Computed values

Crystal & Symmetry & Functional & Energy spacing of the two uppermost valence bands [eV] \\
\hline
C5H5NCl2 & P21/m & r2SCAN+rVV10 & 0.00 \\
Rb$_2$LiAlP$_2$ & Ibam, orthorhombic & r2SCAN+rVV10 & 0.42 \\
Na2Al2SiS6 & Cc & r²SCAN & 0.01 \\
InPS$_4$ & P$\bar{4}$2c, tetragonal & r2SCAN+rVV10 & 0.18 \\
C17H14O3S & P-1 & r2SCAN+rVV10 & 0.17 \\
NiZr2S4 & Cm & r²SCAN & 0.15 \\
MgPaSbO$_6$ & P$\bar{3}$1c, trigonal & r²SCAN & 0.22 \\
NH$_4$FrF$_2$ & Pnma, orthorhombic & r²SCAN & 0.00 \\
C13H16S5 & P21 & r2SCAN+rVV10 & 0.00 \\
ordered Rb$_{0.5}$Na$_{0.5}$CuI$_2$ & I222, orthorhombic & r2SCAN+rVV10 & 0.47 \\
SrCa(CO3)2 & C2/c & r²SCAN & 0.45 \\
MgSe2 & C2/m & r2SCAN+rVV10 & 0.59 \\
AgAu(CN)$_4$ (silver tetracyanoaurate) & P2/c, monoclinic & r²SCAN & 0.00 \\
Cs$_3$Pm$_2$TmTe$_6$ & C2/m, monoclinic & r2SCAN+rVV10 & 0.00 \\
Rb$_2$Sn$_3$Cl$_8$ & C2/m, monoclinic & r2SCAN+rVV10 & 0.12 \\
RbHoTe$_2$ & R$\bar{3}$m, rhombohedral & r2SCAN+rVV10 & 0.00 \\